[PET-MAD-S 1.6 (machine-learned potential)] Tl2H2I3Br in Fmm2, +1% biaxial strain in the (001) plane: strain energy per atom = 0.567 meV per atom, average in-plane stress (σxx + σyy)/2 (tensile > 0) = 0.274 GPa
[PBEsol] chalcopyrite zinc tin arsenide in I-42d, No. 122, (001) plane strained biaxially by +0.5%: strain energy per atom = 0.312 meV per atom, average in-plane stress (σxx + σyy)/2 (tensile > 0) = 0.411 GPa